Compound	Space group	System	Theory	Remark	Result
Cd₃Se₂Te₂Zn	Pm	(001) in-plane biaxial strain of -2.25%, no out-of-plane cell relaxation	PBE+D4	-	hole mass (harmonic mean over directions) 0.181 m_e
KLaO₆Zr₂	Amm2	-	DFT (LDA)	-	hole mass (harmonic mean over directions) 1.384 m_e
BaBiLi	P6̄m2	-	DFT (LDA)	-	hole mass (harmonic mean over directions) 0.073 m_e
BaLa3Sb3S	P-6m2	-	DFT-PBE	-	hole mass (harmonic mean over directions) 0.318 m_e
BiF₄Na	R3̄m	-	DFT (LDA)	doubtful	hole mass (harmonic mean over directions) 3.717 m_e
Li2As3	C2/m	-	rev-vdW-DF2	-	hole mass (harmonic mean over directions) 0.544 m_e
TiSn2SiO8	P-1	-	DFT-PBEsol	-	hole mass (harmonic mean over directions) 1.640 m_e; shear modulus (Hill average) 113.3 GPa; Young's modulus (Hill average) 288.5 GPa; Poisson's ratio (Hill average) 0.274; longitudinal speed of sound in a polycrystal 7.928 km/s
Cl₆Cs₂HfW	P3̄m1	-	DFT-PBE	-	hole mass (harmonic mean over directions) 1.227 m_e
lithium niobate-type GeO₃Zn	-	-	DFT-PBEsol	-	hole mass (harmonic mean over directions) 2.443 m_e
GeTe	-	two-dimensional crystal, in-plane εxx = εyy = -1.5%	RPBE	-	hole mass (harmonic mean over directions) 0.142 m_e; energy relative to the unstrained cell 3.332 meV/atom; mean in-plane stress, positive in tension -0.675 N/m
AlO₆Sr₂Ta	P4/mmm	biaxial ε∥ = +1.5%, (110) plane	rev-vdW-DF2	doubtful	hole mass (harmonic mean over directions) 1.271 m_e
Al₂AsB₂N₃	Pmm2	under 6 GPa pressure	DFT-PBEsol	-	hole mass (harmonic mean over directions) 0.301 m_e
Cu₃NbS₂Se₂	Cmm2	(001) in-plane biaxial strain of +1%, no out-of-plane cell relaxation	DFT-r2SCAN	-	hole mass (harmonic mean over directions) 0.708 m_e; energy relative to the unstrained cell 1.219 meV/atom; mean in-plane stress, positive in tension 1.069 GPa
zinc-blende CGe	F4̄3m	-	GFN1-xTB (tight binding)	-	hole mass (harmonic mean over directions) 0.433 m_e; shear modulus (Hill average) 108.5 GPa; Young's modulus (Hill average) 265.1 GPa; elastic constant C11 265.8 GPa; elastic constant C12 105.2 GPa
O₁₁Pb₉Ti	P4	(001) in-plane biaxial strain of -2.25%, no out-of-plane cell relaxation	PBE+D3(BJ)	-	hole mass (harmonic mean over directions) 1.516 m_e; energy relative to the unstrained cell 10.24 meV/atom; mean in-plane stress, positive in tension -3.805 GPa
HfO₈Ti₃	Pmmm	-	DFT-r2SCAN	-	hole mass (harmonic mean over directions) 2.173 m_e
GeSi2	P-3m1	-	DFT (LDA)	-	hole mass (harmonic mean over directions) 0.188 m_e
MoTe₄W	P6̄m2	-	DFT (LDA)	-	hole mass (harmonic mean over directions) 1.242 m_e
BrGeI₂Rb	Cm	-	DFT-r2SCAN	-	hole mass (harmonic mean over directions) 0.115 m_e
HORb	Cmcm	-	DFT-r2SCAN	-	hole mass (harmonic mean over directions) 2.028 m_e
AlGaO₆Sc₂	Cm	-1.5% strain applied along the [100] axis	DFT-PBEsol	doubtful	hole mass (harmonic mean over directions) 1.568 m_e
InSc2N3	P3m1	on the lattice of InGa2N3	mBJ	doubtful	hole mass (harmonic mean over directions) 0.825 m_e
alpha-BeCl₂	Ibam	-	r²SCAN+rVV10	-	hole mass (harmonic mean over directions) 2.788 m_e
CsCdIBr2	P4/mmm	-	DFT-r2SCAN	-	hole mass (harmonic mean over directions) 0.721 m_e
O₂Sn	C222₁	-	DFT-PBE	doubtful	hole mass (harmonic mean over directions) 5.694 m_e
PbSnO3	P4mm	on the lattice of PbTiO3	rev-vdW-DF2	-	hole mass (harmonic mean over directions) 0.686 m_e
SeSiSr₃	P3m1	under 4 GPa pressure	DFT-PBEsol	doubtful	hole mass (harmonic mean over directions) 0.317 m_e
Y2O2Te	I4/mmm	-1% biaxial strain in the (001) plane	DFT-PBEsol	-	hole mass (harmonic mean over directions) 0.395 m_e; energy relative to the unstrained cell 2.696 meV/atom; mean in-plane stress, positive in tension -2.248 GPa
wurtzite AlN	P6₃mc	-1% strain applied along the [0001] axis	DFT-PBEsol	-	hole mass (harmonic mean over directions) 0.641 m_e; energy relative to the unstrained cell 1.009 meV/atom; uniaxial stress, positive in tension -2.925 GPa
MgB2H8	P42nm	+1% biaxial strain in the (100) plane, other dimensions held	DFT-r2SCAN	-	hole mass (harmonic mean over directions) 1.844 m_e; energy relative to the unstrained cell 0.100 meV/atom; mean in-plane stress, positive in tension 0.634 GPa
BiHf₂LiO₆	C2/m	biaxial ε∥ = +0.8%, (001) plane	DFT-PBE	-	hole mass (harmonic mean over directions) 2.165 m_e; energy relative to the unstrained cell 0.702 meV/atom; mean in-plane stress, positive in tension 1.084 GPa
O₄ScTa	P4̄m2	-	LAK	-	hole mass (harmonic mean over directions) 1.329 m_e